Calculated properties

1. Te at the fcc Cu Σ9 (221)[1-10] symmetric tilt GB, one segregated atom for every 0.77 nm² of boundary: RPBE (remark: the same calculation in r2SCAN missed its lab check) E<sub>seg</sub>,min (from a bulk Cu substitutional site, negative if bound) -0.44 eV